DFT results

PET-OMAD-S (machine-learned potential) run on ordered Ta0.5Nb0.5C in Pm, #6 finished: heat of formation = -0.16 eV/atom
GGA-PBE run on zinc-blende ZnTe, (111) plane strained biaxially by +1% finished: unit-cell parameter a = 6.210 angstrom, theoretical density = 5.353 g/cc, average nearest-neighbor distance ⟨dNN⟩ = 2.678 angstrom, minimum distance from Zn to its nearest neighbors = 2.678 angstrom, first-shell Zn bond distance (max.) = 2.693 angstrom, relative change in the (111) interplanar spacing = -0.571 % [expt.: unstrained ZnTe (F-43m): a = 6.102 Å (300 K), density 5.636 g/cm³ (300 K)]